Calculated properties

When tetragonal BrCuLaNb2O7 (#123) is calculated with r2SCAN meta-GGA, the atomic volume is 14.8 A^3/atom. We ran r²SCAN+rVV10 on Cs3RbAu6S5 (P31m) and found that its atomic volume is 31.0 A^3/atom. We ran r²SCAN+U on Rb4CoO4 (P42/nmc) and found that its atomic volume is 20.2 A^3/atom. We ran r2SCAN meta-GGA on tetragonal Au2Cu5Pt (#139) and found that its atomic volume is 13.6 A^3/atom. We ran r²SCAN+rVV10 on As2TeSe2 (R-3m) and found that its atomic volume is 24.6 A^3/atom. When tetragonal AuNi3Sn4Y2 (#115) is calculated with r2SCAN meta-GGA, the atomic volume is 20.0 A^3/atom. When monoclinic LaSc3Y (#12) is calculated with r2SCAN meta-GGA, the atomic volume is 28.9 A^3/atom. We ran r2SCAN meta-GGA on trigonal AsPt (#164) and found that its atomic volume is 19.4 A^3/atom. We ran r2SCAN meta-GGA on Sr2Y2Sn2S (I4/mmm) and found that its atomic volume is 32.7 A^3/atom. When cubic As3Ca3Y (#198) is calculated with r2SCAN meta-GGA, the atomic volume is 24.9 A^3/atom. When orthorhombic Al2Ga3Hf3 (#63) is calculated with r2SCAN meta-GGA, the atomic volume is 17.5 A^3/atom. We ran r2SCAN meta-GGA on orthorhombic Ge6Ti2W (#21) and found that its atomic volume is 15.4 A^3/atom. We ran r2SCAN meta-GGA on AcP2O6Cl (C2/c) and found that its atomic volume is 14.8 A^3/atom. We ran r2SCAN meta-GGA on tetragonal ordered Hf0.5Zr0.5Ga (#109) and found that its atomic volume is 18.8 A^3/atom. When hexagonal Bi2NiY6 (#189) is calculated with r²SCAN+rVV10, the atomic volume is 27.7 A^3/atom. We ran r2SCAN meta-GGA on tetragonal B2LaN3Ni2Y2 (#139) and found that its atomic volume is 12.9 A^3/atom. We ran r2SCAN meta-GGA on orthorhombic LaS3V (#62) and found that its atomic volume is 19.9 A^3/atom. We ran r²SCAN+rVV10 on monoclinic Gd[B(OH)4](SO4)·2H2O (#11) and found that its atomic volume is 9.0 A^3/atom. When tetragonal Ge2PdRhSr (#119) is calculated with r2SCAN meta-GGA, the atomic volume is 19.4 A^3/atom. When tetragonal Al2Nb3 (#127) is calculated with r2SCAN meta-GGA, the atomic volume is 17.1 A^3/atom. When MgRh3Sn2 (Cmmm) is calculated with r2SCAN meta-GGA, the atomic volume is 16.1 A^3/atom. We ran r2SCAN meta-GGA on monoclinic BiPd5 (#12) and found that its atomic volume is 16.4 A^3/atom. We ran r2SCAN meta-GGA on triclinic MgO5SiTi (#1) and found that its atomic volume is 10.6 A^3/atom. We ran r2SCAN meta-GGA on hexagonal Ga3PtSn2Y3 (#189) and found that its atomic volume is 22.2 A^3/atom.